Calculated properties

Calculations on the reaction O-H* + Zr(NMe2)4 → O-Zr(NMe2)3* + HNMe2 (Zr(NMe2)4 = tetrakis(dimethylamido)zirconium) on methylated amorphous SiO2 as a model for SiOCH, with 2.8 Si–CH3 nm⁻² and 1.4 OH nm⁻² (cell footprint 1.45 nm²) with optB88-vdW//r2SCAN+rVV10 (remark: not checked against measurements; one patch of a glass that a learned potential made; the slab may have a lower form) yield an energy change of reaction from isolated reactants to adsorbed products of -2.56 eV, a ΔE_rxn (separated reactants → separated products) of -1.79 eV and a product desorption energy of 0.78 eV.
With DFT-r2SCAN, we obtain for an O atom (neighbours Zn at 1.95 Å (which has 4 O), Zn at 1.96 Å (4 O), Zn at 2.04 Å (5 O), In at 2.32 Å (5 O); 3.3 Å from the defect) at an O vacancy (charge +1; the missing O was bonded to 2 In, 1 Ga and 1 Zn; nearest metals In at 2.1 Å, Zn at 2.3 Å, In at 2.6 Å, In at 3.2 Å and Ga at 3.2 Å) in amorphous mixed oxide of indium, gallium and zinc in the atomic proportions 5:1:3 (remark: a learned potential made the glass; it may ionize in a larger cell; this form is never the stable one in HSE06) an atomic s spin population ρ_s in the PAW sphere of 0.008 electrons and a p contribution to the atom's net spin in its projector augmented-wave (PAW) sphere of 0.066 electrons.
With RPBE//rev-vdW-DF2, we obtain for CHCHCC adsorbed on Si-terminated CoSi2(111) (remark: the same calculation in rev-vdW-DF2 missed its lab check) a formation energy ΔE_f with respect to gaseous CH4 and H2 of 7.14 eV.
With r2SCAN-D4/SMD//B3LYP-D4 with 12 explicit outer waters, we obtain for the replacement of H2O in [MnF2(H2O)4] by F⁻ to form [MnF3(H2O)3]⁻ in aqueous solution (remark: the same calculation in ωB97M-V/SMD missed its lab check; the method's mean absolute error on like measurements is 1.9 log units) a log₁₀ K_bind (25 °C) of -3.4.
With DFT-r2SCAN, we obtain for Pnma Rh2Si(010) with a flat, clean surface ((1×1) slab) (remark: not checked against measurements) an interband reflection probability of electrons of 0.33.
With DFT-PBEsol, we obtain for the S adatom on the (111) surface of cubic Cu (Fm-3m) (S adsorbed at the close-packed B step (triangular microfacet) of unreconstructed stepped (332) with 11.7 Å wide terraces, coordinated to 1 edge, 1 terrace and 2 step-base Cu, one adsorbate every 7.6 Å along the step) a Δz above the unrelaxed step-edge atoms of -0.25 Å, a lateral distance from the unrelaxed step edge (positive towards the lower terrace) of 1.90 Å and a minimum S-Cu distance of 2.15 Å.
Calculations on cluster of 4 Ni atoms on W(110) (most stable flat-lying geometry) with r2SCAN+rVV10 yield a minimum Ni-Ni interatomic distance in the cluster of 2.54 Å, a nearest-neighbor distance to a surface W atom of 2.37 Å, a total Bader charge of the cluster of -1.50 e, a total Hirshfeld spin moment of the cluster of 0.0 μB and a metal–support adhesion energy of the whole cluster, with the free cluster held in its adsorbed shape (positive if bound) of 14.96 eV.
With DFT-r2SCAN, we obtain for a Ga atom (bonded to 4 O; 3.85 Å from the defect) at interstitial H (charge +1; as a hydroxyl; nearest metals Zn at 2.3 Å, Ga at 2.5 Å, Zn at 2.6 Å, Ga at 2.7 Å and Zn at 3.4 Å) in a-InGaZnO4 (remark: not checked against measurements; a learned potential made the glass; without the cell's charged background, about 0.2 eV higher per unit of positive charge; with the core hole its sign may differ) an initial-state chemical shift of the Ga 1s binding energy from its mean in the defect-free film of 0.22 eV and a Ga 1s binding energy shift in the initial-state approximation, relative to the same atom without the defect of -0.03 eV.